Calculated properties

1. Rh2ZnSn4 [R-3m, no. 166], (10-11) surface, 7.4 Å film: HSE12s density of states within about 0.2 eV of the Fermi energy 0.416 states/eV per atom
2. L12 Co3Pd: DFT (r2SCAN) density of states within about 0.2 eV of the Fermi energy 0.742 states/eV per atom, Fermi-surface average of vF 3.648 10⁵ m/s, spin polarisation near the Fermi level -63.48 %, maximum spin magnetic moment on a single atom 2.029 Bohr magnetons
3. LiSnS2 [R-3m, no. 166]: DFT (LDA) density of states within about 0.2 eV of the Fermi energy 0.354 states/eV per atom, Fermi-surface average of vF 5.086 10⁵ m/s
4. RuPtP, (110) surface slab, about 8 Å thick: HISS+SOC density of states within about 0.2 eV of the Fermi energy 0.339 states/eV per atom
5. WCoNi2 [I4/mmm, no. 139]: vdW-DF2 density of states within about 0.2 eV of the Fermi energy 0.775 states/eV per atom, Fermi-surface average of vF 2.782 10⁵ m/s
6. Pt8Ge [I4/mmm, no. 139], (110) surface, 11.7 Å film: r2SCAN+SOC density of states within about 0.2 eV of the Fermi energy 1.047 states/eV per atom
7. SrAu2AgAl2 [P-3m1], (11-20) surface, 8.8 Å film: HSE12s density of states within about 0.2 eV of the Fermi energy 0.396 states/eV per atom
8. Hf2InB2 [Cmmm], (110) surface, 6.1 Å film: r2SCAN+SOC density of states within about 0.2 eV of the Fermi energy 0.458 states/eV per atom
9. La4Au2Ag3 [P-3m1], (11-20) surface, 10.2 Å film: MS-PBEl density of states within about 0.2 eV of the Fermi energy 0.940 states/eV per atom
10. WSnS2Te2 [Cm, no. 8], two-dimensional structure, 2 layers: rVV10 density of states within about 0.2 eV of the Fermi energy 0.459 states/eV per atom
11. MoFe2Pt3 [P4/mmm, no. 123], (110) surface, 7.6 Å film: DFT (LDA) density of states within about 0.2 eV of the Fermi energy 1.040 states/eV per atom, spin polarisation near the Fermi level -26.92 %, maximum spin magnetic moment on a single atom 3.098 Bohr magnetons
12. WRhPtNi [I-4m2], (100) surface, 3.8 Å film: rev-vdW-DF2 density of states within about 0.2 eV of the Fermi energy 1.180 states/eV per atom
13. TaCo2In [Fm-3m, no. 225], (110) surface, 8.6 Å film: DFT (r2SCAN) density of states within about 0.2 eV of the Fermi energy 0.617 states/eV per atom, spin polarisation near the Fermi level -5.40 %, maximum spin magnetic moment on a single atom 1.202 Bohr magnetons
14. Ta3W2Mo2 [P-1, no. 2]: DFT (PBEsol) density of states within about 0.2 eV of the Fermi energy 0.568 states/eV per atom, G_Hill 100.9 GPa, Young's modulus (Voigt–Reuss–Hill average) 268.1 GPa, Poisson's ratio (Voigt–Reuss–Hill average) 0.329, longitudinal sound velocity vl (polycrystalline) 4.961 km s⁻¹, polycrystalline transverse sound velocity 2.507 km s⁻¹
15. ZrNb2C2 [Immm], (100) surface, 8.1 Å film: hybrid DFT (HSE06) density of states within about 0.2 eV of the Fermi energy 0.424 states/eV per atom
16. Ca3PdIn3Ge2 [P-62m, no. 189], (10-10) surface, 12.6 Å film: r2SCAN+SOC density of states within about 0.2 eV of the Fermi energy 0.484 states/eV per atom
17. Nb5Pd2 [I4/mmm, no. 139]: DFT (PBEsol) density of states within about 0.2 eV of the Fermi energy 0.894 states/eV per atom
18. Hf2Ti2VSe10 [C2/m], sheet, 1 layer: rVV10 density of states within about 0.2 eV of the Fermi energy 0.368 states/eV per atom, spin polarisation near the Fermi level 71.31 %, maximum spin magnetic moment on a single atom 1.204 Bohr magnetons
19. Hf2ZrTaS8 [C2/m, no. 12], two-dimensional structure, 1 layer: HSE06+D3(BJ) density of states within about 0.2 eV of the Fermi energy 0.364 states/eV per atom
20. W5Mo [P4/mmm]: DFT (PBEsol) density of states within about 0.2 eV of the Fermi energy 0.508 states/eV per atom
21. Pd3Ge4 [R-3m, no. 166], (11-20) surface, 3.9 Å film: DFT (LDA) (remark: doubtful) density of states within about 0.2 eV of the Fermi energy 0.504 states/eV per atom
22. CaInF6, (001) film, about 13 Å thick, with Br for the outermost F: SG4 density of states within about 0.2 eV of the Fermi energy 1.970 states/eV per atom
23. Ba2Cu4Zn5 [C2/m], (001) surface, 6.2 Å film: GAM (remark: doubtful) density of states within about 0.2 eV of the Fermi energy 0.634 states/eV per atom
24. BaCo2N2 [I4/mcm], (101) surface, 10.0 Å film: hybrid DFT (HSE06) density of states within about 0.2 eV of the Fermi energy 0.235 states/eV per atom
25. Ba2Pd6AlSb [R-3m], (11-20) surface, 6.8 Å film: HISS (remark: doubtful: the cells may differ in a second way, such as a distortion that only some of them made, so their differences needn't come from the stated change) density of states within about 0.2 eV of the Fermi energy 0.200 states/eV per atom
26. LaSnO [P4/nmm, no. 129], (100) surface, 8.1 Å film: hybrid DFT (HSE06) density of states within about 0.2 eV of the Fermi energy 0.189 states/eV per atom
27. TiAuAl [P63/mmc, no. 194], (11-20) surface, 6.6 Å film: HSE12s density of states within about 0.2 eV of the Fermi energy 0.766 states/eV per atom
28. Zr4NbPd3, (110) surface slab, about 7 Å thick, with Ag for the outermost Pd: DFT (r2SCAN) density of states within about 0.2 eV of the Fermi energy 1.292 states/eV per atom
29. Ca3Mg2Ga4 [C2/m]: hybrid DFT (HSE06) density of states within about 0.2 eV of the Fermi energy 0.357 states/eV per atom
30. IrRh2Zn [I-4m2, no. 119], (100) surface, 3.8 Å film: hybrid DFT (HSE06) density of states within about 0.2 eV of the Fermi energy 0.686 states/eV per atom
31. NiCu8 [I4/mmm, no. 139], (001) surface, 7.1 Å film: r2SCAN+rVV10 (remark: doubtful) density of states within about 0.2 eV of the Fermi energy 0.360 states/eV per atom
32. omega-phase Ti, (10-11) surface, 6.8 Å film: hybrid DFT (HSE06) density of states within about 0.2 eV of the Fermi energy 0.982 states/eV per atom